PET-OMat-S (machine-learned potential) predicts that rhombohedral HgMg3Te3Se [R3m, No. 160] has a volume per atom of 33 Å3/atom.

PET-OMat-S (machine-learned potential) predicts that cubic Cd3MgBa4 [Im-3m, No. 229] has a volume per atom of 40 Å3/atom.

MS-PBEl gives tetragonal Ni2NdP2 [I4/mmm, No. 139] (remark: doubtful: the cell isn't fully relaxed) a volume per atom of 15 Å3/atom.

GGA-PBEsol predicts that Ta3NbRu4 [I4/mmm] has a volume per atom of 15 Å3/atom.